MoGeSi(010) surface [#43], 4.4 Å film | r2SCAN+rVV10 | N(E) within ~0.2 eV of E_F 0.720 states/eV per atom